Computed values

[harmonic transition-state theory on r2SCAN+rVV10//rev-vdW-DF2] conversion of surface-bound cyclo[C(CHC)CHCHCHCHCH] to cyclo[C(CHC)CHCCHCHCH] by O adatoms, with OH* as co-product, on Ru(0001) (remark: the same calculation in rev-vdW-DF2 missed its lab check on barriers): log10 of the site-normalized forward rate constant in s⁻¹ at unit coverages, 200 °C = -5.5, log10 of the site-normalized forward rate constant in s⁻¹ at unit coverages, 300 °C = -2.2, log10 of the site-normalized forward rate constant in s⁻¹ at unit coverages, 400 °C = 0.1, log10 k_b (s⁻¹ per site, unit coverages) at 300 °C = 6.5
[harmonic transition-state theory on RPBE//rev-vdW-DF2] the reaction H2O* → OH* + H* on Mo(110) precovered with 2.7 CH2CHCH2 per nm², 1.12 nm² cell: log10 k_fwd (s⁻¹) at 200 °C = 9.7, log10 k_fwd (s⁻¹) at 300 °C = 10.1, log10 k_fwd (s⁻¹) at 400 °C = 10.5, log10 k_b (s⁻¹ per site, unit coverages) at 300 °C = 0.1